Calculated properties

When triclinic SrAsP2 in P-1 is calculated with HSE06 hybrid DFT, the calculated band gap Eg is 1.11 eV.

We ran DFT (PBEsol) on Sc2SbSe in R-3m and found that its elastic modulus C13 is 61.53 GPa, its elastic modulus C33 is 122.8 GPa, its elastic modulus C44 is 66.56 GPa, its Poisson's ratio from the Hill-averaged bulk and shear moduli is 0.257, its polycrystalline P-wave velocity is 5.060 km s⁻¹ and its polycrystalline shear wave velocity is 2.892 km s⁻¹.